## rhombohedral ordered Sc$_{0.5}$Ga$_{0.5}$N (R-3m, no. 166), (10-10) slab, 3.6 Å film
optB88-vdW results
calculated smallest direct gap: 1.291 eV

## rhombohedral BInP$_2$ (R3m, no. 160), (11-20) slab, 3.7 Å film
DFT-PBE results
electron affinity χ: 4.18 eV